amorphous InGaZnO4 of low density (5.24 g/cm³), O atom (bonded to 2 In and 1 Zn; 2.01 Å from the defect) at an O vacancy holding one H (charge +1; as H on metal; the missing O was bonded to 2 In, 1 Ga and 1 Zn; nearest metals Ga at 1.8 Å, Zn at 2.0 Å, In at 2.5 Å, In at 3.1 Å and In at 3.7 Å) / DFT (r2SCAN) (remark: not checked against measurements; a learned potential made the glass; without the cell's charged background, about 0.2 eV higher per unit of positive charge; with the core hole its sign may differ) / initial-state O 1s binding-energy shift (relative to its element's mean in the defect-free film): -0.54 eV / initial-state O 1s binding-energy shift (relative to the same atom without the defect): 0.10 eV